First-principles data

Crystal; Symmetry; Theory; Bulk elastic modulus [GPa]
ZnGa4P4S; R3m; r2SCAN+rVV10; 88
Zn2SnAs2Se; I-4m2; r²SCAN; 63
Li2MnF4; #91; r2SCAN+U; 60
SrCa2PbSe4; #123; r²SCAN; 49
SiBC2; #115; r²SCAN; 248
KYF4; P4/mmm; r²SCAN; 71
Cs2In3; #139; r²SCAN; 17
TiV2Cu; #129; r²SCAN; 129